Q: What does r²SCAN+rVV10 give for monoclinic P21/c HfO2 with 6.25% cation-site La doping and 1.56% of O sites vacant for charge compensation (lattice-matched to the polar phase's (001) plane under -1% biaxial strain, own minimum-energy orientation, cation disorder from a single Hf30La2O63 SQS) (remark: not checked against measurements)?
A: The energy relative to the polar Pca21 film is -9.7 meV per formula unit.

Q: What does GGA-PBEsol give for polar orthorhombic ZrO2 (space group 29) with cation-site Ba at 6.25% and compensating O vacancies on 3.12% of the O sublattice (lattice-matched to the polar phase's (111) plane under 0% biaxial strain, own minimum-energy orientation, cation disorder from a single Zr30Ba2O62 SQS) (remark: not checked against measurements)?
A: The energy relative to the polar Pca21 film is 0.0 meV per formula unit.

Q: What does DFT-LDA give for tetragonal (P42/nmc) Hf0.5Zr0.5O2 with Sn on 6.25% of the cation sites (clamped to the polar phase's (111) plane at -2% biaxial strain, in its own lowest orientation, one quasi-random Hf15Zr15Sn2O64 cell) (remark: the same calculation in r2SCAN+rVV10 missed its lab check; the tetragonal cell is distorted, and is tetragonal only on average)?
A: The energy relative to the polar Pca21 film is 17.7 meV per formula unit.

Task: estimate the GGA-PBEsol result for monoclinic P21/c ZrO2 with 6.25% cation-site Ga doping and 1.56% of O sites vacant for charge compensation (lattice-matched to the polar phase's (001) plane under -2% biaxial strain, own minimum-energy orientation, cation disorder from a single Zr30Ga2O63 SQS) (remark: not checked against measurements).
Answer: energy relative to the polar Pca21 film -36.4 meV per formula unit

Task: estimate the r²SCAN result for monoclinic Hf0.5Zr0.5O2 (P21/c) alloyed with Al and Ta at 6.25% and 6.25% of the metal sites, respectively (lattice-matched to the polar phase's (001) plane under 0% biaxial strain, own minimum-energy orientation, cation disorder from a single Hf14Zr14Al2Ta2O64 SQS) (remark: not checked against measurements).
Answer: energy relative to the polar Pca21 film -33.2 meV per formula unit

Task: estimate the DFT-LDA result for polar orthorhombic Hf0.5Zr0.5O2 (space group 29) with cation-site Gd at 12.5% and compensating O vacancies on 3.12% of the O sublattice (lattice-matched to the polar phase's (001) plane under -2% biaxial strain, own minimum-energy orientation, cation disorder from a single Hf14Zr14Gd4O62 SQS) (remark: not checked against measurements).
Answer: energy relative to the polar Pca21 film -24.0 meV per formula unit

Task: estimate the r²SCAN+rVV10 result for Pbca-Hf0.5Zr0.5O2 (antipolar orthorhombic polymorph) (lattice-matched to the polar phase's (011) plane under -3% biaxial strain, own minimum-energy orientation, cation disorder from a single Hf16Zr16O64 SQS) (remark: not checked against measurements).
Answer: energy relative to the polar Pca21 film -20.4 meV per formula unit

Task: estimate the r²SCAN+rVV10 result for polar orthorhombic HfO2 (space group 29) with cation-site Sc at 6.25% and compensating O vacancies on 1.56% of the O sublattice (lattice-matched to the polar phase's (001) plane under +3% biaxial strain, own minimum-energy orientation, cation disorder from a single Hf30Sc2O63 SQS) (remark: not checked against measurements).
Answer: energy relative to the polar Pca21 film -26.9 meV per formula unit

Q: What does r²SCAN+rVV10 give for tetragonal (P42/nmc) HfO2 with Er on 6.25% of the cation sites and compensating vacancies on 1.56% of the O sites (clamped to the polar phase's (001) plane at 0% biaxial strain, in its own lowest orientation, one quasi-random Hf30Er2O63 cell) (remark: this method missed its lab check; the tetragonal cell is distorted, and is tetragonal only on average)?
A: The energy relative to the polar Pca21 film is 48.3 meV per formula unit.